When a (110)-oriented NbRu2Al surface (P4/mmm) (11.0 Å film) is calculated with PBE, the surface energy σ is 2.2 J/m^2.

When Nb (Im-3m) is calculated with rSCAN (remark: doubtful), the DOS within ~0.4 eV of EF is 1.357 states/eV per atom.

When the (100) surface of Si2CN4 (Aea2) (11.1 Å film) is calculated with PBE, the VBM depth below vacuum is 6.6 eV.

When NiAgCu2Al2 (P4mm) is calculated with SevenNet-0 (machine-learned potential), the ΔEf is -0.3 eV atom⁻¹.

We ran r2SCAN on a (010)-oriented ScIn2Cu3O6 surface (C2/m) (4.9 Å film) and found that its surface energy σ is 1.1 J/m^2.

When the (010) surface of PdNi3Si4 (P21/m) (8.5 Å film) is calculated with r2SCAN (remark: doubtful: it includes the strain energy of another functional's geometry), the surface energy σ is 1.8 J/m^2.

When Al2B4PN5 (C222) is calculated with MACE-MPA-0 (machine-learned potential), the ΔEf is -0.7 eV atom⁻¹.

When Cu2ClBr (Pmc21) is calculated with PBEsol, the lowest zone-center optical phonon frequency (negative if imaginary) is 18.83 1/cm.